DFT results

According to r2SCAN, AlB2-type CrB2 (at 16 GPa) has a net magnetic moment of 0.64 μB/atom.
At the PBE level, MnSeTe [P21/c] shows a net magnetic moment of 0.32 μB/atom.
At the r2SCAN level, Li3CuNi4O8 [C2/m] shows a net magnetic moment of 0.50 μB/atom.
At the LDA level, IrRh2Co3 [Cm] (shear strain of +2.25% between the [010] and [001] directions) shows a net magnetic moment of 0.85 μB/atom.
At the r2SCAN+rVV10 level, Rb3MoI6 [Fm-3m] (at 15 GPa) shows a net magnetic moment of 0.30 μB/atom.
At the PBE+U level, InFeO3 [Pm-3m] shows a net magnetic moment of 0.88 μB/atom.
At the PBEsol level, hexagonal CrTe ((0001)-plane biaxial strain: +2%, cell clamped out of plane) (remark: not the ground state) shows a net magnetic moment of 0.00 μB/atom. When unstrained CrTe (P63/mmc) is measured, the saturation moment per atom is 1.2 μB.
At the PBE level, CrMn3O8 [C2/m] (+0.8% uniaxial strain along [001]) shows a net magnetic moment of 0.09 μB/atom.
At the PBEsol level, L12 Fe3Al (antiferromagnetic order between adjacent (111) planes) shows a net magnetic moment of 0.00 μB/atom. In the lab, Fe3Al (Fm-3m) shows a saturation moment per atom of 1.3 μB.
At the PBE level, CaMnBi2 [P4/nmm] (-3% biaxial strain in the (110) plane, other dimensions held) shows a net magnetic moment of 0.00 μB/atom.
According to r2SCAN, NaSrVO4 [Pnma] has a net magnetic moment of 0.00 μB/atom.
According to r2SCAN+rVV10, H4MnO2Br2 [C2/m] (+2% uniaxial strain along [010]) (remark: not the ground state) has a net magnetic moment of 0.56 μB/atom.